Calculated properties

LDA gives a Si substitutional on B (site 1 of 2) in GaB₄P₅ [Imm2, #44] (1-in-12 replacement) (remark: doubtful: it includes the strain energy of another functional's geometry) an energy of substitution of 1.40 eV.

LDA predicts that a Zn substitutional on In (site 4 of 5) in In₅AlAs₃Sb₃ [Pm, #6] (1-in-10 replacement) (remark: doubtful: it includes the strain energy of another functional's geometry) has an energy of substitution of 0.41 eV.

r²SCAN+D3(BJ) predicts that a Na substitutional on Sr in alpha-Sr₂VO₄ (1-in-10 replacement) (remark: doubtful: it includes the strain energy of another functional's geometry) has an energy of substitution of 2.82 eV.

LDA predicts that Hf substituting for Ga (site 2 of 2) in γ-GaSe [R3m] (1 in 14) (remark: doubtful: it includes the strain energy of another functional's geometry) has an energy of substitution of 1.09 eV.

GGA-PBEsol predicts that a Sc substitutional on Ta (site 3 of 3) in Ta₅Mo [C2/m, #12] (1-in-20 replacement) has an energy of substitution of 0.77 eV.

PET-OMAD-S (machine-learned potential) gives a Ga substitutional on Sn (site 1 of 3) in ordered Sn₀.₃Ge₀.₁Si₀.₆ [Cm, #8] (1-in-9 replacement) an energy of substitution of -0.20 eV.

GGA-PBEsol gives a Zr substitutional on Ti in Ti₂Mo₂Ru [I4/mmm, #139] (1-in-10 replacement) an energy of substitution of 0.47 eV.

r²SCAN gives a Mo substitutional on Ta in Ta₂Si [I4/mcm, #140] (1-in-16 replacement) an energy of substitution of 0.47 eV.